Computed values

With LAK on r2SCAN geometries, we obtain for Ge-site-doped SiGe (F-43m) with 3.7×10²⁰ Mn atoms per cm³ (1.56% of that sublattice) (ordered alloy, neutral dopants in a periodic supercell, undoped r2SCAN lattice parameters, without SOC) (remark: not checked against measurements; its carriers are neither clearly free nor bound; the valence band edge is ill-defined) a mean energy of the minority-spin Mn d level in the conduction band (above the valence band edge) of 1.61 eV, a bottom of the minority-spin Mn d level in the conduction band (above the valence band edge) of 1.07 eV, a top of the minority-spin Mn d level in the conduction band (above the valence band edge) of 1.92 eV, a filling of the minority-spin Mn d level in the conduction band of 0.0 % and a share on Mn of the minority-spin Mn d level in the conduction band of 46 %.